Computed values

crystal	system	method	remark	Fermi level, counted upwards from the conduction band minimum, at which the ion takes two electrons and parts into a neutral O vacancy and a distant ion (charge +1) [eV]
F on O's site in amorphous InGaZnO4 (cooled at 270 K/ps)	at an O site originally bonded to Ga at 1.87 Å, Zn at 2.03 Å, Zn at 2.05 Å, In at 2.26 Å	hybrid DFT (HSE06)	a learned potential made the glass; not checked against measurements; one site in one model; may include the glass's own relaxation; includes a lasting rearrangement of the glass	0.62
O-site F in amorphous Ga-Zn mixed oxide ([Ga]:[Zn] = 5:1)	at an O site originally bonded to Ga at 1.80 Å, Ga at 1.83 Å, Zn at 2.03 Å	HISS	a learned potential made the glass; not checked against measurements; one site in one model	-0.43
chlorine substituting for oxygen in amorphous indium gallium zinc oxide (In:Ga:Zn = 2:1:1)	at an O site originally bonded to Zn at 1.99 Å, Zn at 2.02 Å, In at 2.15 Å, In at 2.17 Å	HISS	a learned potential made the glass; not checked against measurements; one site in one model	0.00
fluorine substituting for oxygen in amorphous indium gallium zinc oxide (In:Ga:Zn = 1:1:4)	at an O site originally bonded to Ga at 1.82 Å, Zn at 1.89 Å, Zn at 1.92 Å	HSE06 (relaxed in HSE06)	a learned potential made the glass; not checked against measurements; one site in one model	0.42
fluorine substituting for oxygen in amorphous indium gallium zinc oxide (In:Ga:Zn = 5:1:6)	at an O site originally bonded to Ga at 1.84 Å, In at 2.06 Å, In at 2.16 Å	DFT (r2SCAN)	a learned potential made the glass; not checked against measurements; one site in one model; includes a lasting rearrangement of the glass	0.51
F on O's site in amorphous In-Ga oxide (In:Ga = 1:1)	at an O site originally bonded to Ga at 1.84 Å, Ga at 1.86 Å, In at 2.08 Å	DFT (r2SCAN)	a learned potential made the glass; not checked against measurements; one site in one model	0.86
fluorine substituting for oxygen in amorphous indium gallium zinc oxide (In:Ga:Zn = 2:1:3)	at an O site originally bonded to Ga at 1.87 Å, Zn at 1.97 Å, Zn at 2.02 Å, Zn at 2.20 Å	HISS	a learned potential made the glass; not checked against measurements; one site in one model	0.72
F_O in a-In2O3	at an O site originally bonded to In at 2.12 Å, In at 2.12 Å, In at 2.18 Å, In at 2.25 Å	HSE06 (relaxed in HSE06)	a learned potential made the glass; not checked against measurements; one site in one model	0.99